{"compound": "Zr2Ni2GaBi(101)", "space_group": "I-42d, tetragonal", "system": "top layer half a plane of Ni, then ZrBi, Ni and ZrGa", "method": "r2SCAN", "occupied surface-state level above the bulk VBM [eV]": 0.30, "direction-averaged surface stress (tensile positive) [N/m]": 1.8}